Q: What does DFT (PBEsol) give for MgCdTe2 (Cm) (Cm order with 54% unlike pairs)?
A: The energy relative to the Pmc21 order is -0.531 meV/atom.